- threefold-coordinated C adatom atop a second-layer C, bonded to three Si and carrying a dangling bond, near the SiO2/4H-SiC interface on the polar faces, 0.5 Å into the amorphous SiO2 from interface 1, the Si face, (0001), of 4H-SiC against SiO2, total charge +1, reaction: among the atoms of C-H + H in a bond of the channel, a step that breaks C-H, Si-C and Si-H and forms C-Si and C-H: DFT-r2SCAN (remark: one path at one site in one model; a more direct path may be much lower; the same calculation in HSE06 missed its lab check) energy of the transition state relative to the neutral dangling bond alone, H2 in the gas and a hole at the valence edge of 4H-SiC -0.59 eV